Simulation summary

YPdGa (Pnma); r2SCAN; formation energy: -0.96 eV per atom
rhombohedral trimagnesium dinitride (Mg3N2) (No. 167); PBEsol+D3(BJ); calculated smallest direct gap: 1.305 eV; vs experiment: Mg3N2 (anti-bixbyite, Ia-3): band gap 2.8 eV
hexagonal Ge3Rh6SiSr (No. 187), In_Si defect, substitution level 1/6; HSE06; substitution energy: 2.88 eV
In2S5 (Cc), neutral S interstitial, 28-atom cell; HISS; calculated widest gap near the Fermi level: 2.236 eV; calculated gap between filled and empty levels: 2.236 eV
stannite Cu2HgSiTe4 (No. 121), Re_Hg defect, substitution level 1/5; r2SCAN+D3(BJ) (remark: doubtful: the moment doesn't fit the electron count, so bands are partly filled on this k-mesh); net spin moment of the cell: 0.500 μB; largest spin moment on one atom: 0.242 μB
PtCoO2 (R-3m); N12; density of states within about 0.4 eV of the Fermi level: 0.290 states/eV per atom
rhombohedral Sb4SeTe5 (No. 160); r2SCAN+D3(BJ); calculated widest gap near the Fermi level: 0.274 eV; calculated gap between filled and empty levels: 0.274 eV
BaSnZnSb2 (Cc), neutral Ba vacancy, 30-atom cell; AM05 (remark: doubtful); density of states within about 0.4 eV of the Fermi level: 0.223 states/eV per atom
orthorhombic Al6Co5Fe (No. 65); PBEsol; density of states within about 0.4 eV of the Fermi level: 0.433 states/eV per atom; shear modulus (Hill average): 135.4 GPa; Young's modulus (Hill average): 329.8 GPa; Poisson's ratio (Hill average): 0.218; longitudinal speed of sound in a polycrystal: 7.721 km/s; transverse speed of sound in a polycrystal: 4.637 km/s
(110)-oriented tetragonal Nb5Ru3 surface (No. 123), 11.2 Å thick; HSE06; work function: 4.30 eV
MgIn2S2Te2 (C2); PBE0-1/3; shear modulus (Hill average): 15.35 GPa; Young's modulus (Hill average): 39.20 GPa; highest zone-centre vibration of the computed cell: 321.3 cm⁻¹; Poisson's ratio (Hill average): 0.277; longitudinal speed of sound in a polycrystal: 3.349 km/s; transverse speed of sound in a polycrystal: 1.861 km/s
monoclinic Au4La2LiMgZn4 (No. 12); SevenNet-l3i5 (machine-learned potential); formation energy: -0.56 eV per atom
(100)-oriented tetragonal B2NP surface (No. 115), 10.1 Å thick; PBEsol+D3(BJ) (remark: doubtful: it includes the strain energy of another functional's geometry); surface energy: 1.89 J/m²
(110)-oriented monoclinic Se8Sn2Zr3 surface (No. 12), 20.0 Å thick; r2SCAN-L; calculated smallest direct gap: 0.891 eV
(100)-oriented tetragonal AsGa5P4 surface (No. 119), 3.9 Å thick; PBEsol; ionization energy: 5.37 eV
UIr2Ge2 (P4/nmm), (100) surface, 8.3 Å film; HSE06 (remark: not the ground state); magnetic moment: 0.43 μB per atom
(001)-oriented tetragonal MoO6V2 surface (No. 136), 12.3 Å thick; r2SCAN; mean distance to the nearest neighbour: 1.888 Å; distance between the film's outermost nuclei: 11.42 Å; shortest distance between two atoms: 1.802 Å
(010)-oriented orthorhombic O4TiV surface (No. 44), 5.6 Å thick; HSEsol; electron affinity: 4.47 eV
(100)-oriented tetragonal MoTa3 surface (No. 139), 4.6 Å thick; HSE06; density of states within about 0.2 eV of the Fermi level: 1.031 states/eV per atom
tetragonal Au4Ti3Zr (No. 99); r2SCAN; lattice constant a: 4.790 Å; lattice constant c: 6.152 Å
(100)-oriented orthorhombic Cd2HgS2Se surface (No. 36), 12.6 Å thick; PBEsol; electron affinity: 4.67 eV
orthorhombic table salt (NaCl) (No. 71), Se_Cl defect, +0.75% (110) epitaxial strain, dopant fraction 1/16; PET-OMat-S (machine-learned potential); substitution energy: 3.40 eV
orthorhombic AgScSrTe3 (No. 63); PBEsol; median energy of the optical transitions: 2.980 eV
(100)-oriented triclinic As2Au3La surface (No. 2), 8.4 Å thick; PBEsol; density of states within about 0.2 eV of the Fermi level: 0.237 states/eV per atom